First-principles data

compound; symmetry; theory; remark; result
Zr2O; P312, No. 149; r²SCAN; -; "Im ε_inter at ħω = 0.5 eV 33; Im ε_inter at ħω = 0.75 eV 28; Im ε_inter at ħω = 1 eV 29; Im ε_inter at ħω = 1.25 eV 31; Im ε_inter at ħω = 1.5 eV 23; Im ε_inter at ħω = 2 eV 22"
InGa12Al6; R-3m, No. 166; r²SCAN; -; "free-carrier plasma frequency 5.81 eV; vF,rms 8.27 ×10⁵ m/s; figure of merit ρ0λ 12.9 ×10⁻¹⁶ Ω m²; minimum unscreened plasma frequency 5.48 eV; maximum plasma energy ħω_p 5.96 eV; resistivity × MFP along the best axis 12.3 ×10⁻¹⁶ Ω m²"
Mg2CoZn; Imm2, No. 44; r²SCAN; -; "3d-projected electron count per Co site in the occupied bands 8.0; occupied Co 3d band center relative to the Fermi level -2.20 eV; 3d-projected electron count per Zn site in the occupied bands 10; occupied Zn 3d band center relative to the Fermi level -7.53 eV"
ordered Mo2Sn0.5Ge0.5C; P-6m2, No. 187; r²SCAN; -; "CIELAB lightness L* 79; a* coordinate in CIELAB color space 4; b* value 9; CIELAB chroma C* 9"
NaYCoWO6; P21, No. 4; HSE06; -; calculated electronic band gap 3.70 eV
Hf2Ni2Cu; Immm, No. 71; r²SCAN; -; "unscreened Drude plasma frequency ħω_p 4.28 eV; lowest of the three principal unscreened plasma energies 2.85 eV; lowest plasmon excitation energy 15.33 eV; quasi-static Q_LSPR (−ε1/ε2) at 633 nm 0.15; solar energy absorption of an opaque layer 40 %; daylight transmittance of a 10 nm film 23 %"
CsK2AgBr4; Cmcm, No. 63; r2SCAN+rVV10; -; "conduction-band effective mass along a 0.35 m_0; electron effective mass along the c axis 0.51 m_0; b-axis electron effective mass 0.53 m_0"
ordered BaAg2Sn0.5Ge1.5; P-4m2, No. 115; r²SCAN; -; "Im ε_inter at ħω = 0.5 eV 50; Im ε_inter at ħω = 0.75 eV 31; Im ε_inter at ħω = 1 eV 32; Im ε_inter at ħω = 1.25 eV 16; Im ε_inter at ħω = 1.5 eV 9.8; Im ε_inter at ħω = 2 eV 7.3"
BaU2S5; P21/c, No. 14; r²SCAN; -; S 3p-band center vs. VBM (occupied states) -2.82 eV
EuV2PoO8; I-4m2, No. 119; HSE06; HSE06 closes the semilocal gap, though in our runs on magnetic salts it nearly always widened so narrow a gap, so its electrons may have settled in another state; calculated single-spin-channel band gap 4.96 eV
Co5PdSe8; F-43m; r²SCAN; -; "shortest Co–Se distance 2.36 Å; shortest Pd–Se distance 2.43 Å"
Tl2InPaSe4; P2/m, No. 10; r2SCAN+rVV10; -; "Tl-6s N(EF) per eV per Tl atom 0.020; Tl-6p N(EF) per eV per Tl atom 0.078; In-5s N(EF) per eV per In atom 0.89; In-5p N(EF) per eV per In atom 0.016; Pa-6d N(EF) per eV per Pa atom 0.46; Pa-5f N(EF) per eV per Pa atom 0.91"
MgNiPdGa; F-43m; r²SCAN; -; bulk modulus B 135 GPa
RbMnAuTe2; Cmme, No. 67; r2SCAN+rVV10; -; "DOS effective mass md* of the conduction band 0.68 m_0; conduction band effective density of states Nc at room temperature 1.4e+19 cm^-3; energy separation to the next conduction band of the same spin 0.10 eV; hole eff. mass 0.94 m_0; hole density-of-states effective mass 1.7 m_0; Nv at room temperature 5.5e+19 cm^-3"
Sc6AsS4; Cmcm, No. 63; r²SCAN; -; density of states at the Fermi level 0.63 per eV per atom
Na2CdPaSe4; P2/m, No. 10; r2SCAN+rVV10 shifted to the HSE06 gap; -; "calculated onset energy in excess of the band gap Eg 0.15 eV; direct absorption edge (α = 10 μm⁻¹) 4.21 eV; direct absorption coefficient at 589 nm 0.017 per μm; η_max of an ideal 0.5 μm thick solar cell (direct transitions only) 11.4 %"